First-principles data

Zr$_{6}$CuP$_{2}$ (P-62m, No. 189) was studied in r²SCAN, where its orbital-resolved DOS at E$_{F}$ for Zr 4d (eV⁻¹ per Zr atom) equals 1.06, its orbital-resolved DOS at E$_{F}$ for Cu 3d (eV⁻¹ per Cu atom) equals 0.30 and its orbital-resolved DOS at E$_{F}$ for P 3p (eV⁻¹ per P atom) equals 0.17.
Within r²SCAN, LaAuSi (P-6m2, No. 187) is found to have an orbital-resolved DOS at E$_{F}$ for La 5d (eV⁻¹ per La atom) of 1.14, an orbital-resolved DOS at E$_{F}$ for La 4f (eV⁻¹ per La atom) of 0.077, an orbital-resolved DOS at E$_{F}$ for Au 5d (eV⁻¹ per Au atom) of 0.077 and an orbital-resolved DOS at E$_{F}$ for Si 3p (eV⁻¹ per Si atom) of 0.42.
TiIrTe$_{4}$ (P2/m, No. 10) was studied in r2SCAN+rVV10, where its orbital-resolved DOS at E$_{F}$ for Ti 3d (eV⁻¹ per Ti atom) equals 0.49, its orbital-resolved DOS at E$_{F}$ for Ir 5d (eV⁻¹ per Ir atom) equals 0.64, its orbital-resolved DOS at E$_{F}$ for Te 5s (eV⁻¹ per Te atom) equals 0.008 and its orbital-resolved DOS at E$_{F}$ for Te 5p (eV⁻¹ per Te atom) equals 0.41.
Within r²SCAN, skutterudite UPt$_{4}$Ge$_{12}$ is found to have an orbital-resolved DOS at E$_{F}$ for U 6d (eV⁻¹ per U atom) of 0.37, an orbital-resolved DOS at E$_{F}$ for U 5f (eV⁻¹ per U atom) of 1.06, an orbital-resolved DOS at E$_{F}$ for Pt 5d (eV⁻¹ per Pt atom) of 0.14, an orbital-resolved DOS at E$_{F}$ for Ge 4s (eV⁻¹ per Ge atom) of 0.038 and an orbital-resolved DOS at E$_{F}$ for Ge 4p (eV⁻¹ per Ge atom) of 0.49.